Simulation summary

r²SCAN run on monoclinic ordered AgAlSe₁.₅S₀.₅ in C2 finished: vibrational Helmholtz energy A_vib at 50 K = 33 meV per atom, vibrational Helmholtz energy A_vib at 100 K = 27 meV per atom, vibrational Helmholtz energy A_vib at 200 K = 5 meV per atom, vibrational Helmholtz energy A_vib at 298 K = -28 meV per atom, vibrational Helmholtz energy A_vib at 600 K = -170 meV per atom, vibrational Helmholtz energy A_vib at 1000 K = -417 meV per atom